We ran harmonic transition-state theory on RPBE//rev-vdW-DF2 on the decomposition of the NH adsorbate to H and N adatoms on mixed Al/Ir-terminated IrAl(110) and found that its log10 of the forward rate constant in s⁻¹ (200 °C) is -1.9, its log10 of the forward rate constant in s⁻¹ (300 °C) is 0.7, its log10 of the forward rate constant in s⁻¹ (400 °C) is 2.6 and its log10 of the backward rate constant in s⁻¹ (300 °C, per site at unit coverages) is 3.2.
When the solute Mo on the (111) surface of Cu (Fm-3m, no. 225) ((557) vicinal, no reconstruction, ⟨110⟩/{100} steps, terrace width 12.4 Å, Mo terrace adatom (fcc hollow), Mo–Mo separation 7.6 Å along the step direction) is calculated with r²SCAN+rVV10 on rescaled PBEsol geometries (remark: relaxed with another moment than this method's; a lower electronic state may be missing), the magnetic moment of Mo is 3.7 μB.
When scandium at an interstitial site in diamond cubic Si (Fd-3m, no. 227) (μ_tot(q = +3) = 0 μB, μ_tot(q = +2) = 1 μB) is calculated with HISS (remark: such values missed their lab check), the relaxation energy (charge +3, from the geometry of charge +2) is 0.06 eV, the Huang Rhys factor (charge +3, from the geometry of charge +2) is 2.0, the effective phonon energy (charge +3, along the +3/+2 configuration coordinate) is 31 meV, the relaxation energy (charge +2, from the geometry of charge +3) is 0.06 eV, the Huang Rhys factor (charge +2, from the geometry of charge +3) is 2.0 and the effective phonon energy (charge +2, along the +3/+2 configuration coordinate) is 31 meV.
When an O atom (bonded to 1 Ga at 1.86 Å, 1 Zn at 1.99 Å and 2 In at 2.20 to 2.25 Å; 1.7 Å into the amorphous In3GaZn2O8 from the interface) in a stack of bilayer of a-HfO2 on top of a-In3GaZn2O8 is calculated with PBEsol ΔSCF on HSE06 geometries (remark: atoms' shifts narrowly missed their lab check; one small model of the interface), the core-level O 1s binding-energy shift (relative to the mean line inside the amorphous In3GaZn2O8) is 0.67 eV, the initial-state part of the O 1s shift (relative to the mean line inside the amorphous In3GaZn2O8) is 0.66 eV and the final-state (screening) part of the O 1s shift (relative to the mean line inside the amorphous In3GaZn2O8) is 0.01 eV.
When an ordered monolayer of the sulfonic acid C12H26O3S (R-SO3H → RSO3* + H*, R = dodecyl, H* on a surface anion) on clean (0001) facet of α-phase Al2O3 (coverage 3.41 molecules nm⁻², 2 per surface cell) is calculated with r²SCAN+rVV10 on rev-vdW-DF2 geometries (remark: this kind of calculation missed its lab check; such changes were mostly too negative), the change in work function on coating (the step in the vacuum level, with no band bending) is -0.06 eV.
When wurtzite AlN co-doped with Zn (25% of cation sites) and Sn (25% of cation sites) (fully relaxed, single Al24Zn12Sn12N48 SQS, single domain) is calculated with r²SCAN (remark: not checked against measurements), the piezoelectric constant e33 is 1.29 C/m², the piezoelectric constant e31 is -0.54 C/m², the piezoelectric constant e15 is -0.36 C/m² and the piezoelectric constant e31,f of a clamped film is -0.93 C/m².
We ran scalar-relativistic ωB97M-V on a free pair of neutral chlorine and zinc atoms (collision: head-on, energy: CM frame, electronic state: lowest found) (remark: not checked against measurements) and found that its distance of closest approach (at 1000 eV) is 0.4984 Å and its distance of closest approach (at 3000 eV) is 0.331 Å.
We ran PBE0-D3(BJ)/SMD//B3LYP-D4 on Ge–Si bond cleavage in Ge(SiH3)3-SiH3 (a cluster model of SiGe) by HF2⁻ in aqueous solution (adduct-free direct pathway, 1 M etchant, 3 added explicit waters) (remark: this method missed its lab check; ωB97M-V's barriers for Ge and SiGe are far above those from measured etch rates) and found that its Gibbs energy barrier at 25 °C (largest rise from the reactants or any minimum reached first) is 187.3 kJ/mol and its log10 of the Eyring rate per bond in s⁻¹ (25 °C, 1 mol/L of etchant) is -20.0.
When the reaction Si-N + H2 → Si-H + H-N of one molecule with one Si-N bond in hydrogenated amorphous silicon carbonitride (SiCN:H) with 39% H (modelled as Si36N22C28H54) (mean over 3 typical bonds) is calculated with PBE0-D3(BJ) on r²SCAN+rVV10 geometries (remark: the same calculation in r2SCAN+rVV10 missed its lab check on reaction energies; the glass is a bond-switching model), the reaction energy (from the free gas and the empty glass, negative if favourable) is 1.04 eV.
We ran r²SCAN on an O atom (bonded to 3 In and 1 Zn; 2.82 Å from the defect) at an O vacancy holding two H (charge 0; as two H on metals; the missing O was bonded to 3 In; nearest metals In at 2.0 Å, In at 2.2 Å, In at 2.5 Å, Zn at 2.6 Å and In at 3.6 Å) in amorphous In-Ga-Zn oxide (In:Ga:Zn = 3:1:1) (remark: not checked against measurements; a learned potential made the glass; with the core hole its sign may differ) and found that its initial-state O 1s binding-energy shift (relative to its element's mean in the defect-free film) is 0.04 eV and its initial-state O 1s binding-energy shift (relative to the same atom without the defect) is 0.11 eV.
We ran r²SCAN on Au migration by the vacancy mechanism in Ti5Si3 (P63/mcm) (on Ti's site, paired with a vacancy of Ti) (remark: not checked against measurements) and found that its solute-vacancy binding energy (positive if they attract) is 0.26 eV.
When a free pair of neutral aluminum and niobium atoms (lowest electronic state found, relative to the separated-atom limit) is calculated with scalar-relativistic LDA (remark: not checked against measurements), the interaction energy (1.8 Å apart) is 1.401 eV, the interaction energy (2 Å apart) is -0.709 eV, the interaction energy (2.2 Å apart) is -2.147 eV and the interaction energy (2.4 Å apart) is -2.707 eV.